Calculated properties

Calculations on BaPbSn₂O₆ (space group Pm) with DFT-PBEsol yield a ⟨dNN⟩ (Sn site, 6-fold coordination) of 2.064 angstrom.
Calculations on HfSn₂GeO₈ (space group P2/m) with DFT-PBE yield a ⟨dNN⟩ (Sn site, 6-fold coordination) of 2.086 angstrom.